Task: estimate the ωB97X result for SnSi5 (C2/m).
Answer: calculated smallest valence-to-conduction band gap at the same k-point 5.630 eV

Q: What does DFT-LDA give for HfNi4Pt (F-43m)?
A: The N(E) within ~0.2 eV of E_F is 1.015 states/eV per atom.

Q: What does DFT (PBEsol) give for CaZn2As2 (P-3m1) (under biaxial strain of -3% in the (0001) plane)?
A: The hole effective mass (harmonic mean over directions) is 0.152 m_0, the elastic strain energy is 19.77 meV atom⁻¹ and the mean in-plane stress σ_∥ (positive = tensile) is -5.320 GPa.

Task: estimate the r2SCAN meta-GGA result for LaInSeS (Pm).
Answer: V/N 25.7 Å³/atom